When the gas-phase reaction SiEt4 → SiEt3 + Et is calculated with a collision-limit estimate on ωB97M-V//PBE0-D3(BJ) (remark: not checked against measurements), the log10 of the upper limit to the high-pressure-limit rate constant (s⁻¹) at 200 °C is -20.7, the log10 of the upper limit to the high-pressure-limit rate constant (s⁻¹) at 300 °C is -13.4 and the log10 of the upper limit to the high-pressure-limit rate constant (s⁻¹) at 400 °C is -8.3.